Calculated properties

When Ca3Mg [P4/mmm] is calculated with r2SCAN, the rigidity modulus is 11.2 GPa, the E-modulus is 28.6 GPa, the Poisson's ratio σ is 0.28, the density ρ is 1.61 g/cc, the K is 21.2 GPa and the elastic anisotropy (universal index) is 4.2.
When TiV2Sn [P42/mmc] is calculated with r2SCAN, the rigidity modulus is 57.6 GPa, the E-modulus is 148 GPa, the Poisson's ratio σ is 0.28, the density ρ is 6.65 g/cc, the K is 113 GPa and the elastic anisotropy (universal index) is 0.33.